bare (111)-oriented aluminum surface, surface Al atom (bonded to 9 Al, and to Ti of the adsorbate; level with the adsorbate-free surface's top heavy atom; one of 2 alike) beside intact adsorbed TiCl4, adsorbed at a surface density of 0.91 × 10¹⁴ per cm²
functional: r2SCAN+rVV10
shortest bond length Al-Al: 2.79 Å
longest bond length Al-Al: 2.94 Å
bond length Al-Ti (to the adsorbate): 2.72 Å